| Crystal | Space group | Functional | Remark | Magnetic moment [Bohr magnetons per atom] |
|---|---|---|---|---|
| IrNi2Nb | No. 63 | r2SCAN | - | 0.0 |
| V4SrO10 | No. 2 | r2SCAN | the magnetic order is undecided | 0.1 |
| LaCaN4 | No. 5 | r2SCAN+rVV10 | - | 0.0 |
| shandite-type Pb2Pd3S2 | - | r2SCAN | - | 0.0 |
| GaMg2CuTe4 | No. 121 | r2SCAN+rVV10 | - | 0.0 |
| Sc2GeSe4 | No. 227 | r2SCAN+rVV10 | - | 0.0 |
| MgLiAs | No. 216 | r2SCAN+rVV10 | - | 0.0 |
| A15 AuV3 | No. 223 | r2SCAN | - | 0.0 |
| CaSrNaSi4O10F | No. 2 | r2SCAN | - | 0.0 |
| V4CrFe3O16 | No. 5 | r2SCAN+U | - | 0.0 |
| Ru3Ta2Mg | No. 164 | r2SCAN | - | 0.0 |
| Sr24Ge7O40C | No. 119 | r2SCANh | - | 0.0 |
| CaScO4B | No. 62 | r2SCAN | - | 0.0 |
| BeCa2N2 | No. 14 | r2SCAN | - | 0.0 |
| TaGe | No. 198 | r2SCAN | - | 0.0 |
| Mg2AgGa3 | Cmcm | r2SCAN | - | 0.0 |
| thallium(I) orthoborate | No. 176 | r2SCAN | - | 0.0 |
| GaZn3AgSe5 | No. 1 | r2SCAN+rVV10 | - | 0.0 |
| Nb2ZrC2 | No. 166 | r2SCAN | - | 0.0 |
| LaCrO3 | R-3c | r2SCAN | - | 0.0 |
| Ta2ZrSe6 | No. 162 | r2SCAN+D4 | - | 0.0 |
| η-carbide-type Zn3Ti3O | - | r2SCAN | - | 0.0 |
| Ta5B2P | No. 140 | r2SCAN | - | 0.0 |
| rubidium stannate | No. 63 | HSE06 | - | 0.0 |